DFT results

crystal; case; functional; remark; initial-state gallium 1s core-electron binding energy minus its mean value in the film without defects [eV]; defect-induced initial-state shift in the Ga 1s binding energy of the same atom [eV]
InGaZnO4 in a low-density amorphous state at 4.75 g/cm³; "Ga atom (bonded to 4 O; 3.00 Å from the defect) at an O vacancy holding one H (charge -1; as H on metal; the missing O was bonded to 1 In, 1 Ga and 1 Zn; nearest metals In at 2.0 Å, Zn at 2.0 Å, Ga at 2.0 Å, Ga at 3.0 Å and Zn at 3.7 Å)"; r2SCAN; "not checked against measurements; a learned potential made the glass; it may ionize in a larger cell; metals trap two of the electrons, and in HSE06 such forms are almost never as stable as charge +1; without the cell's charged background, about 0.2 eV higher per unit of positive charge; with the core hole its sign may differ"; 0.16; 0.00